According to r2SCAN meta-GGA, LiSi8As3 (space group P2_1/m) has a volume of 22 Å³/atom.

According to r2SCANh, Ag16Hg7PdGe8S32 (space group P1) has a volume of 23 Å³/atom.

According to HSE06 hybrid DFT, ordered CuGaGe0.5Si0.5S4 (space group C2) has a volume of 21 Å³/atom.

At the r2SCAN meta-GGA level, ordered HfGe0.5Si1.5 (space group Amm2) shows a volume of 17 Å³/atom.

At the r2SCAN meta-GGA level, Sr6Ga2O8(NH2)F (space group C2) shows a volume of 14 Å³/atom.

At the HSEsol level, Bi2TeO6 (space group P2_12_12_1) shows a volume of 15 Å³/atom.

According to r2SCAN meta-GGA, KLi6Ti8B24 (space group P6/mmm) has a volume of 10 Å³/atom.

According to r2SCAN meta-GGA, ScFeP (space group P-62m) has a volume of 14 Å³/atom.